DFT results

DFT-PBEsol run on Nb₂TiVS₈ (niobium titanium vanadium sulfide) (#8), (001) plane strained biaxially by +3%, remaining dimensions unchanged finished: net spin moment = 0.13 μ_B/atom